Calculated properties

With r2SCAN+rVV10, we obtain for acetylacetone (enol) adsorbed on Co(0001), with a full layer of H in fcc hollows (coverage 1.19 per nm², intact) a shortest nonbonded distance from adsorbate O to surface Co of 3.50 Å.